Calculated properties

When Li$_2$LaSbTe$_4$ in C2 is calculated with r²SCAN with spin-orbit coupling, the bandgap computed using r2SCAN with SOC is 0.74 eV. When Li$_2$GeTe$_3$ in Imm2 is calculated with r²SCAN with spin-orbit coupling, the bandgap computed using r2SCAN with SOC is 0.15 eV. When AgMgF3 in R-3 is calculated with r²SCAN with spin-orbit coupling, the bandgap computed using r2SCAN with SOC is 2.39 eV. When NaCaLaH$_6$ in P$\bar{6}$ is calculated with r²SCAN with spin-orbit coupling, the bandgap computed using r2SCAN with SOC is 3.48 eV.